Calculated properties

## TaRh₂Al, (110)-oriented slab, film thickness ~10 Å
hybrid DFT (HSE06) results
calculated band gap Eg: 0.00 eV

## MgCuS2 [P3m1]
hybrid DFT (HSE06) results
calculated band gap Eg: 0.00 eV

## PdAuSnSb [P3m1], (11-20) surface, 6.3 Å film
DFT (LDA) results
calculated band gap Eg: 0.00 eV

## Zr₃NiCu₂Al₃ [P6̄2m]
vdW-DF-cx results
calculated band gap Eg: 0.00 eV

## TaNi₄P₂ [P4₂/mnm], (001) surface, 7.0 Å thick
hybrid DFT (HSE06) results
calculated band gap Eg: 0.00 eV

## plumboselite (Pb3SeO5) [Cmc21], sheet, 1 layer
hybrid DFT (HSE06) results
calculated band gap Eg: 4.11 eV

## CrCo3, (0001) film, about 8 Å thick, with Fe for the outermost Co
PBEsol+DMFT results
calculated band gap Eg: 0.00 eV

## ordered Sb₂AsTe₀.₅S₁.₅ [Cm]
rev-vdW-DF2 results
calculated band gap Eg: 0.00 eV

## TiMo [Pmmn], (001) surface, 8.9 Å thick
v2-sregTM results
calculated band gap Eg: 0.00 eV

## potassium hexafluoroplatinate(V) (KPtF₆) [R3̄m], (112̄0) surface, 11.4 Å thick
SOGGA results
calculated band gap Eg: 0.00 eV

## ordered Cd₀.₄Hg₀.₄Zn₀.₂Se [I4̄m2]
HISS results
calculated band gap Eg: 1.09 eV

## HfPt₂Se₃Te₃ [Cm], atomically thin sheet, 2-layer stack
optB88-vdW results
remark: doubtful: the gap is so narrow that the bands may be crossed or inverted
calculated band gap Eg: 0.12 eV

## CaSb₂O₄ [C2/m]
DFT-PBEsol results
calculated band gap Eg: 2.04 eV

## CaC12 [P6/mmm], sheet, 3 layers
rev-vdW-DF2 results
calculated band gap Eg: 0.00 eV
experimental value: bulk CaC12 (simple cubic): band gap = 0 eV (a metal, no gap)

## Pt4Pd3 [Immm], (010) surface, 5.9 Å film
HISS results
calculated band gap Eg: 0.00 eV

## SnSi3C [Imm2], (010) surface, 7.5 Å film
hybrid DFT (HSE06) results
calculated band gap Eg: 0.00 eV

## AgBS₂ [C2/c], (001) surface, 4.6 Å thick
hybrid DFT (HSE06) results
calculated band gap Eg: 3.82 eV

## ordered Mg₀.₅Cd₀.₂₅Hg₀.₂₅Se [Cm], (010) surface, 8.6 Å thick
DFT (r2SCAN) results
calculated band gap Eg: 2.13 eV

## ordered HgSe₀.₃₇₅S₀.₁₂₅Te₀.₅ [C2]
DFT (LDA) results
calculated band gap Eg: 0.00 eV

## HfGeTe, (100)-oriented slab, thickness ≈ 10 Å, Pb substituted for the outermost Ge
hybrid DFT (HSE06) results
calculated band gap Eg: 0.00 eV

## InAl₂As₃ [Pmn2₁], (010) surface, 12.4 Å thick
r²SCAN+rVV10 results
calculated band gap Eg: 1.29 eV

## YCuO3 [Pbcm], (010) surface, 18.2 Å film
SCAN+rVV10 results
calculated band gap Eg: 0.76 eV

## Rh₃Si [I4/mcm], (101) surface, 6.5 Å thick
hybrid DFT (HSE06) results
calculated band gap Eg: 0.00 eV

## Cu₂GeS₂Se [Imm2], (010) surface, 16.8 Å thick
HISS results
calculated band gap Eg: 1.15 eV

## CePt₂RhB [P4/mmm]
DFT (r2SCAN) results
calculated band gap Eg: 0.00 eV

## KAg₂PSe₄ [I4̄2m], (100) surface, 6.8 Å thick
MS0 results
calculated band gap Eg: 1.64 eV

## InSbTe3 [Pnma], sheet, 1 layer
HSE06+D3(BJ) results
calculated band gap Eg: 1.23 eV

## Y₂Mn₂Ga₂B [C2/m]
DFT (r2SCAN) results
calculated band gap Eg: 0.00 eV

## Zr₂ZnN [Cmcm], (100) surface, 8.1 Å thick
HISS results
calculated band gap Eg: 0.00 eV

## Ba2Cu2BiS5 [C2/m], (010) surface, 6.0 Å film
DFT-PBEsol results
calculated band gap Eg: 0.00 eV

## MgSc₂B₆ [P6/mmm], (101̄0) surface, 4.7 Å thick
HSEsol results
calculated band gap Eg: 0.00 eV

## Ti₁₀Mn₈FeRu [I4/mmm]
BEEF-vdW results
calculated band gap Eg: 0.00 eV